DFT results

At the DFT-r2SCAN level, Ba2AuN (R3m) (remark: doubtful) shows a directionally averaged hole effective mass (harmonic mean) of 1.199 m0.

At the TASK level, Mg₂HgZn₃S₆ (P3m1, trigonal) shows a directionally averaged hole effective mass (harmonic mean) of 0.693 m0.